Computed values

BEEF-vdW run on Ir4CuNi3 (Fmm2) finished: volume = 13 Å³/atom
r²SCAN+rVV10 run on B2NAs (P3m1) finished: volume = 12 Å³/atom